Computed values

When the neutral point defect Va_Se (next to 3 Ta) in trigonal SnW2TaSe3S5 in P3m1, no. 156 (48-atom cell, chemical potentials of the pure elements) is calculated with DFT (LDA) (remark: doubtful: it includes the strain energy of another functional's geometry), the formation energy is 2.38 eV. When the neutral point defect Va_O in alpha-TeO2 (Te-rich environment, 24 atoms per supercell) is calculated with DFT (PBEsol), the formation energy is 1.05 eV. When the neutral point defect Ir_Mo in monoclinic IrMoTi2Si4 in Pm, no. 6 (32-atom cell, chemical potentials of the pure elements) is calculated with MACE-MPA-0 (machine-learned potential), the formation energy is -0.14 eV. When a neutral In-on-Al antisite in In2AlN3 in Cmc21 (36-atom cell, from the pure elements) is calculated with DFT (PBEsol), the formation energy is 3.34 eV. When the neutral point defect Va_S (site 1 of 4) in monoclinic TiHf3S8 in P2/m, no. 10 (24-atom cell, chemical potentials of the pure elements) is calculated with MACE-MPA-0+D3(BJ) (machine-learned potential), the formation energy is 3.33 eV. When the neutral point defect Va_Ge (next to 1 Cd and 3 Ge) in rhombohedral SnCdGe2Te2 in R3m, no. 160 (24-atom cell, chemical potentials of the pure elements) is calculated with PET-OMAD-S (machine-learned potential) (remark: doubtful: it includes the strain energy of another functional's geometry), the formation energy is 1.39 eV. We ran PW91 on the neutral point defect Va_O (6-fold site) in tetragonal NbRuSr2O6 in I4/m, no. 87 (30-atom cell, chemical potentials of the pure elements) (remark: doubtful: it includes the strain energy of another functional's geometry) and found that its formation energy is 4.86 eV. When the neutral point defect Va_Ga in tetragonal GaIn3P4 in P-4m2, no. 115 (+1.6% biaxial strain in the (001) plane of the ordered structure, 32-atom supercell, referenced to the pure elements) is calculated with MACE-MPA-0 (machine-learned potential), the formation energy is 2.82 eV.